Compound, System, Method, Remark, Shortest C-N bond length between adsorbate and surface [Å], Maximum change in C–C bond length upon adsorption [Å], Largest change in d(C–H) from the free to the adsorbed molecule [Å]
"C2H2 on NH-covered TiN(111) (θ = 1 ML NH, next-layer N sites)", associative (non-dissociative) adsorption at 1.08 nm⁻², r2SCAN+rVV10, an idealized termination, 1.40, 0.149, 0.024